First-principles data

Crystal  Space group  Theory  Energy of formation [eV per atom]  expt.
KMg2Mn2As3  P4mm, tetragonal  r²SCAN  -0.7  -
CaRh3Si2  Imma, orthorhombic  r²SCAN  -1.0  -
KCuCd3S4  Cm, monoclinic  r²SCAN  -0.8  -
CuO  P4_2/m, tetragonal  GGA-PBE  -0.5  CuO (tenorite, C2/c): formation enthalpy -157.3 kJ/mol (298 K)